DFT results

clean β-Si3N4(0001) surface, Zr atom (bonded to 4 Cl, and to 3 N of the surface) of intact adsorbed ZrCl4, adsorbed at an areal density of 0.67/nm² by r2SCAN on r2SCAN+rVV10 geometries (remark: the surface is metastable, as it has a lower form; less sure, as electrons probably drifted into a level that the hole pulls down) → Bader atomic charge q(Zr) in the core-hole final state, hole charge counted 2.28 e, core-hole-induced increase in the adsorbate's Bader electron count (overestimates CT) 0.73
Zr adatom on a free-standing 1T-SnS2 monolayer containing a single top-layer S vacancy, adsorption site on approach from below by r2SCAN+rVV10 → Bader charge of Zr 1.82 e, Hirshfeld magnetic moment of Zr 0.00 Bohr magnetons, net magnetic moment (spin) 0 Bohr magnetons, shortest Zr-S distance 2.39 Å, shortest Zr-Sn distance 2.85 Å
monoclinic ZrO2, vacancy–nitrogen defect pair (V_O–N_O), +1 charge state, on two oxygen sites, the first with 3 zirconium neighbors at 2.05–2.16 Å, the second with 4 at 2.15–2.27 Å by r²SCAN → Bader charge on a single Zr atom at 5.1 Å from the defect centre 2.67 e, Bader charge on a single O atom at 5.2 Å from the defect centre -1.35 e
orthorhombic Hf0.5Zr0.5O2 thin film between (111)-oriented TiN electrodes, Zr atom (bonded to 4 O at 2.18 to 2.74 Å, 1 N at 2.19 Å and 1 Al at 3.12 Å; bonded to the added Al; 2.5 Å into the orthorhombic Hf0.5Zr0.5O2 from the electrode's outer plane that the polarization points towards) at Al on Ti's site (in the electrode's outer plane that the polarization points towards) in a stack by r²SCAN (remark: one small model of the interface; includes a wider rearrangement of the stack; atoms move off their sites; the stack's own moments are left out) → Bader charge on Zr in the ground state 1.93 e, number of extra electrons on the core-ionised atom in bands within approximately 1 eV of the Fermi level 1.10
α-quartz SiO2(0001) surface at a geminal hydroxyl coverage of 9.7 nm⁻², Zr atom (in C8H25N4Zr; bonded to 4 N, and to O of the surface) of reacted Zr(NMe2)4 (turned into C8H25N4Zr (with H from the slab, on O)), adsorbed at an areal density of 0.70/nm² by r2SCAN on r2SCAN+rVV10 geometries (remark: other products may be lower) → Bader charge on Zr in the ground state 2.41 e, Bader atomic charge q(Zr) in the core-hole final state, hole charge counted 2.33 e, core-hole-induced increase in the adsorbate's Bader electron count (overestimates CT) 0.14
Zr atom adsorbed on free-standing defective graphene with a tetravacancy, one C and its first-neighbour shell being absent, relaxed adsorption geometry by r2SCAN+rVV10 → Bader charge of Zr 2.10 e, Hirshfeld magnetic moment of Zr 0.00 Bohr magnetons, net magnetic moment (spin) 0 Bohr magnetons, shortest Zr-C distance 2.27 Å
ordered Hf0.5Zr0.5O2 in Pc, hydrogen–carbon defect pair (H_i–C_O), polar orthorhombic, layer-by-layer Hf/Zr ordering on (001), defect charge +3, O site (nearest neighbors: 2 Zr at 2.04–2.16 Å, 1 Hf at 2.13 Å) by r²SCAN → Bader charge on a single Zr atom at 2.8 Å from the defect centre 2.64 e, Bader charge on a single O atom at 3.0 Å from the defect centre -1.34 e, Bader charge on a single Zr atom at 3.1 Å from the defect centre 2.66 e, Bader charge on a single Hf atom at 3.1 Å from the defect centre 2.67 e, Bader charge on a single O atom at 3.1 Å from the defect centre -1.30 e, Bader charge on a single Zr atom at 3.2 Å from the defect centre 2.68 e
gaseous zirconium tetraiodide (ZrI4), Zr atom (bonded to 4 I), single molecule in vacuum by r2SCAN on r2SCAN+rVV10 geometries → Bader charge on Zr in the ground state 1.92 e, Bader atomic charge q(Zr) in the core-hole final state, hole charge counted 1.64 e
Zr substituting for W in amorphous WN, mean value over the sites sampled by r²SCAN (remark: a learned potential made the glass) → Bader charge of Zr 1.98 e, Bader atomic volume of Zr 11.6 Å³, magnetic moment per Zr atom 0.0 Bohr magnetons, nearest-neighbor distance of Zr 2.14 Å
a-ZrO2 between two TiN(001) contacts (5.2 extra O/nm²), Zr atom (bonded to 6 O at 1.91 to 2.21 Å; 3.2 Å into the amorphous ZrO2 from the electrode's outer plane) in a stack by r²SCAN (remark: one small model of the interface) → Bader charge on Zr in the ground state 2.65 e, number of extra electrons on the core-ionised atom in bands within approximately 1 eV of the Fermi level 0.35
amorphous Ta4N5 with one added Zr atom, relaxed from the largest voids, site-averaged by r²SCAN (remark: a learned potential made the glass) → QTAIM charge of Zr at the saddle point of the hop with the smallest migration barrier 1.95 e, QTAIM atomic volume of Zr at the saddle point of the hop with the smallest migration barrier 12.9 Å³, local magnetic moment of Zr at the transition state of the lowest-barrier jump 0.0 Bohr magnetons, dNN(Zr) at the saddle point of the lowest-barrier hop 2.14 Å
TiN in Fm-3m, Zr_Ti at the (111) CTB with a cation twin plane by r²SCAN → net atomic charge of Zr from Bader analysis, site nearest the fault plane 1.91 e, distance between zirconium and its closest atom, for Zr on the site nearest the fault plane 2.213 Å, Bader charge on Zr in the bulk-like region far from the fault 2.08 e, distance between Zr and its closest neighboring atom, far from the fault 2.182 Å, relaxation volume far from the fault 5.8 Å³